First-principles data

Calculations on cubic Ga$_{4}$GeS$_{4}$ (Pa$\bar{3}$) with HSEsol yield a calculated least direct gap of 2.94 eV, a calculated band gap with spin-orbit coupling of 2.90 eV, a density of 4.30 g/cm³ and an energy above competing phases of 2 meV/atom.
With HSE06, we obtain for monoclinic CuGeP$_{3}$Si (Cm) a calculated least direct gap of 0.42 eV, a density of 3.83 g/cm³ and an energy above competing phases of 8 meV/atom.
With HSE06, we obtain for cubic BiO$_{6}$Rb$_{2}$Ta (Fm$\bar{3}$m) a calculated least direct gap of 2.00 eV, a density of 7.91 g/cm³ and an energy above competing phases of 87 meV/atom.
Calculations on orthorhombic InTe$_{6}$Y$_{3}$ (Cmc2$_{1}$) with HSE06 yield a calculated least direct gap of 1.62 eV.
With HSE06, we obtain for orthorhombic FNTi (Pmmn) a calculated least direct gap of 1.71 eV.
Calculations on HgGaAlGeAs4 (P-421m) with HSE06 yield a calculated least direct gap of 0.86 eV.
Calculations on orthorhombic Bi$_{3}$O$_{7}$Sn (C222$_{1}$) with HSE06 yield a calculated least direct gap of 0.74 eV.
When NOF (solid) is measured, the density is 1.719 g/cm³. Calculations on NOF (P212121) with HSE06+D3 yield a calculated least direct gap of 5.50 eV, a density of 1.65 g/cm³ and an energy above competing phases of 4 meV/atom.
With HSE06, we obtain for AgHCl2 (R3m) a calculated least direct gap of 4.02 eV.
Calculations on tetragonal BaO$_{6}$PbTi$_{2}$ (P4mm) with r²SCANh yield a calculated least direct gap of 3.47 eV and a density of 7.04 g/cm³.
Calculations on monoclinic BBiF$_{4}$HgZn (C2) with r2SCAN yield a calculated least direct gap of 1.20 eV.
With HSE06, we obtain for OsSe2 (Pa-3) a calculated least direct gap of 0.64 eV.
With HSE06, we obtain for orthorhombic InN$_{4}$PZn$_{2}$ (Pmn2$_{1}$) a calculated least direct gap of 2.85 eV, a density of 6.00 g/cm³ and an energy above competing phases of -4 meV/atom.
Calculations on monoclinic AsBiO$_{3}$ (Pc) with r²SCAN+D4 yield a calculated least direct gap of 3.49 eV.
With HSE06, we obtain for LiNd2HO3 (Immm) (remark: 4f levels left out) a calculated least direct gap of 4.15 eV.
Calculations on Li6ZnO4 (P42/nmc) with HSE06 yield a calculated least direct gap of 5.50 eV.